Calculated properties

1. TiN [Fm-3m], in biaxial tension in (110), equal strains in the plane, free along its normal: DFT-r2SCAN (remark: not checked against measurements; run without spin, though a magnetic state lies lower at the highest stress; in r2SCAN an instability sets in before the peak) ideal biaxial strength (first maximum of the true stress) 61.2 GPa, in-plane equibiaxial strain ΔL/L<sub>0</sub> at the stress peak 24 %, σ<sub>ideal</sub>/M<sub>biaxial</sub> 0.097
2. SiC [P6<sub>3</sub>mc], 4H polytype, in biaxial tension in (0001), equal strains in the plane, free along its normal: DFT-PBEsol (remark: not checked against measurements) ideal biaxial strength (first maximum of the true stress) 47.3 GPa, in-plane equibiaxial strain ΔL/L<sub>0</sub> at the stress peak 20 %
3. LiTaO<sub>3</sub> [R3c], LiNbO3-type structure, in biaxial tension in (10-10), equal strains in the plane, free along its normal: HSE06 on r²SCAN geometries (remark: not checked against measurements; in r2SCAN an instability sets in before the peak) theoretical biaxial strength estimated at the peak-stress strain from r2SCAN 12.2 GPa
4. SiO2 [P3121], α-quartz structure, in biaxial tension in (10-10), equal strains in the plane, free along its normal: DFT-PBEsol (remark: not checked against measurements; the crystal gives way abruptly) ideal biaxial strength (first maximum of the true stress) 32.5 GPa, in-plane equibiaxial strain ΔL/L<sub>0</sub> at the stress peak 22 %